Computed values

HSE06 run on Zn₃TlPS₃ in R3m finished: calculated direct gap E_g^dir = 1.69 eV
r²SCAN run on Sn₂AuCs₃Sb₂ in Cmm2 finished: mass density = 4.42 g/cm3, decomposition energy (negative if stable) = 174 meV per atom, cohesive energy of the solid = 2.46 eV per atom
r2SCAN+rVV10 run on TcAl₄CdS₈ in R3m finished: mass density = 3.68 g/cm3, cohesive energy of the solid = 4.43 eV per atom
PET-MAD, harmonic (on a structure that the potential relaxed and DFT didn't) run on CrCs₃O₄F in I4/mcm finished: MLIP-predicted lowest ω_opt(Γ) (< 0 if imaginary) = 37 cm⁻¹, ω_max(Γ) (MLIP, no LO-TO splitting) = 891 cm⁻¹, lowest phonon frequency at cell-doubling wavevectors from a machine-learning potential (negative if imaginary) = 33 cm⁻¹, imaginary soft-mode frequency from an ML potential (most negative value, 0 if none) = 0 cm⁻¹, maximum phonon frequency (machine-learning potential) = 921 cm⁻¹, mean phonon frequency ⟨ω⟩ (MLIP) = 258 cm⁻¹
r²SCAN run on InAlSe2 in I-4m2 finished: magnetic moment per atom = 0.00 Bohr magnetons per atom
r2SCAN+rVV10 run on CdPoO₃ in P2₁3 finished: mass density = 8.09 g/cm3, decomposition energy (negative if stable) = 66 meV per atom, cohesive energy of the solid = 3.63 eV per atom
r2SCAN+U run on Fe₄Li₅O₉ in C2/m finished: mass density = 4.07 g/cm3, decomposition energy (negative if stable) = 83 meV per atom, density of states at the Fermi energy = 0.16 per eV per atom
r2SCAN+rVV10 run on InSeCl in P3m1 finished: magnetic moment per atom = 0.00 Bohr magnetons per atom
r²SCAN run on AgBrF₄ in I4/mcm finished: magnetic moment per atom = 0.00 Bohr magnetons per atom
HSEsol run on GaHTe₂ in Cc finished: V/N = 26.5 A^3/atom
r²SCAN run on Al₂Cr in I4/mmm finished: V/N = 14.1 A^3/atom
r²SCAN run on MnTi in Pm3̄m finished: B = 75 GPa, shear modulus = 60 GPa, Young's modulus = 143 GPa